Computed values

Compound & Symmetry & System & Method & Remark & Result \\
\hline
a-InGaO (In:Ga = 1:5) & - & Ga atom (bonded to 6 O; 3.67 Å from the defect) at interstitial H (charge -1; as H on metal; nearest metals Ga at 1.5 Å, Ga at 2.7 Å, Ga at 2.8 Å, Ga at 2.9 Å and Ga at 3.1 Å) & r2SCAN meta-GGA & not checked against measurements; a learned potential made the glass; usually not the lowest form at this charge; without the cell's charged background, about 0.2 eV higher per unit of positive charge; with the core hole its sign may differ & Ga 1s binding energy shift in the initial-state approximation, relative to the Ga mean in the pristine film 0.09 eV; initial-state chemical shift of the Ga 1s XPS binding energy from the same atom's defect-free value 0.00 eV \\
SrTiO₃-based perovskite alloy with 2 Na on the Sr sublattice and 2 Ta on the Ti sublattice per 8 formula units & - & one quasi-random cell, stress-free, space group Cm & r2SCAN+rVV10 & not checked against measurements & CN_eff(Sr) 10.7; maximum Sr displacement from the ideal position 0.19 Å; average bond length dav of Ti 1.945 Å; shortest bond distance involving titanium 1.845 Å; CN_eff(Ti) 5.7; maximum Ti displacement from the ideal position 0.16 Å \\
diamond cubic Si & Fd-3m & complex of a Ni interstitial and a substitutional Se atom, charge +1, spin 1/2, about Cs symmetry, nucleus: Ni with 5 Si at 2.31 to 2.41 Å and 1 Se at 2.43 Å, part of the defect, 4.6 Å from the atom with the most spin & r2SCAN on HSE06 geometries & probably depends on the cell's size & N↑ − N↓ in the atom's Voronoi cell 0.073 electrons \\
hydroxylated hexagonal La₂O₃(0001) (rearranged, surface OH) with 5.0 HCl/nm² adsorbed & - & reaction HCl(g) → HCl(surface, split or whole), 1.20 nm² cell & RPBE//r2SCAN+rVV10 & not checked against measurements; a rebuilt layer, which a real surface needn't reach & mean ΔE_rxn from zero up to this coverage -1.71 eV; average reaction energy from 3.3 per nm² to this coverage -1.97 eV \\